Calculated properties

freestanding (110)-oriented film of rocksalt AlN (Fm-3m, 3 cation layers thick), bare by r2SCAN+rVV10 (remark: not checked against measurements) => surface stress along the 2.85 Å cell edge (tensile positive) -6.70 N/m, surface stress in the in-plane direction orthogonal to the 2.85 Å edge of the surface cell (positive values tensile) 12.39 N/m, magnitude of the surface shear stress along the 2.85 Å cell edge 0.05 N/m